First-principles data

r²SCAN run on Cu2CdSnTe2S2 (space group C2) finished: ρ = 5.54 g/cm³, ΔE vs. competing phases = 36 meV per atom, cohesive energy of the solid = 3.20 eV per atom
r²SCAN run on Ca24CrRu5O36 (space group P-3) finished: ρ = 4.17 g/cm³, ΔE vs. competing phases = 23 meV per atom, cohesive energy of the solid = 5.57 eV per atom, electronic DOS g(E_F) = 0.11 per eV per atom
r2SCAN+rVV10 run on WNb15In16O48 (space group #1) finished: ρ = 5.19 g/cm³, ΔE vs. competing phases = 102 meV per atom, cohesive energy of the solid = 5.88 eV per atom
r2SCAN+rVV10 run on LaGe3 (space group #63) finished: ρ = 6.46 g/cm³, ΔE vs. competing phases = 72 meV per atom, cohesive energy of the solid = 4.62 eV per atom, electronic DOS g(E_F) = 0.33 per eV per atom
r2SCAN+rVV10 run on AgKO (space group #139) finished: ρ = 4.21 g/cm³, ΔE vs. competing phases = -26 meV per atom, cohesive energy of the solid = 3.20 eV per atom; vs measured: AgKO (tetragonal, I-4): density = 4.04 g/cm³ (X-ray density)
r²SCAN run on Ce2NiAl4Ge2 (space group I4/mmm) finished: ρ = 5.61 g/cm³, ΔE vs. competing phases = 11 meV per atom, cohesive energy of the solid = 4.52 eV per atom, electronic DOS g(E_F) = 0.42 per eV per atom
r²SCAN run on In2AsP (space group #115) finished: ρ = 5.14 g/cm³, ΔE vs. competing phases = 6 meV per atom, cohesive energy of the solid = 3.14 eV per atom
r²SCAN run on α-tin(II) tungstate finished: ρ = 7.36 g/cm³, ΔE vs. competing phases = -2 meV per atom, cohesive energy of the solid = 5.77 eV per atom